ordered Sn$_{0.5}$Si$_{0.5}$O$_{2}$ (I$\bar{4}$, tetragonal) / PBEsol / K$_{0}$ 19 GPa
α-Al / PBEsol / K$_{0}$ 83 GPa; vs lab value: bulk modulus 75 GPa (293 K)
rock-salt TiC / PBEsol / K$_{0}$ 267 GPa; vs lab value: bulk modulus 242 GPa (rock-salt)
zinc-blende ZnS / PBEsol / K$_{0}$ 80 GPa; vs lab value: bulk modulus 77.6 GPa (zincblende)